crystal  case  method  result
gaseous RhOCl2  name: dichlorooxorhodium  ωB97M-V without VV10//ωB97X-D3(BJ)  dipole moment 0.70 D
free pair of neutral phosphorus and bromine atoms  lowest electronic state found, positive when Br carries the partial positive charge  scalar-relativistic r2SCAN  permanent dipole moment (PDM) at R = 0.5 Å -0.45 D; permanent dipole moment (PDM) at R = 0.6 Å 0.92 D; permanent dipole moment (PDM) at R = 0.7 Å 2.47 D; permanent dipole moment (PDM) at R = 0.8 Å 2.75 D; permanent dipole moment (PDM) at R = 0.9 Å 2.72 D; permanent dipole moment (PDM) at R = 1 Å 2.55 D
gaseous Al(CH3CH(CH3)O)(C2H5)(CH3)  -  ωB97X-D3(BJ)  dipole moment 0.93 D
gaseous SiF3I  -  PBE0-D3(BJ)  electric dipole moment 1.23 D; highest occupied molecular orbital energy -8.63 eV; theoretical HOMO-LUMO gap (E_LUMO − E_HOMO) 7.66 eV; vibrational zero-point energy 27.1 kJ mol⁻¹; standard-state entropy at 298 K 329 J/(mol K)
an isolated pair of neutral B and Re atoms  lowest electronic state found, positive if the Re end is positive  scalar-relativistic r2SCAN  permanent dipole moment (PDM) at R = 0.5 Å 1.64 D; permanent dipole moment (PDM) at R = 0.6 Å 2.14 D; permanent dipole moment (PDM) at R = 0.7 Å 2.59 D; permanent dipole moment (PDM) at R = 0.8 Å 2.91 D; permanent dipole moment (PDM) at R = 0.9 Å -1.18 D; permanent dipole moment (PDM) at R = 1 Å 1.48 D
gaseous ZnMePh  name: methyl(phenyl)zinc  ωB97M-V without VV10//ωB97X-D3(BJ)  dipole moment 0.19 D
gaseous GaMe3(SMe2)  name: (dimethyl sulfide)trimethylgallium  ωB97M-V without VV10//ωB97X-D3(BJ)  dipole moment 3.77 D
gaseous Ir(HCOO)F5  -  ωB97X-D3(BJ)  dipole moment 6.29 D